Computed values

| Crystal | Space group | Method | ⟨d⟩ from the Ga site to its 4 NNs [Å] |
|---|---|---|---|
| Ga6Se5S | Cm, no. 8 | PBE+D3(BJ) | 2.460 |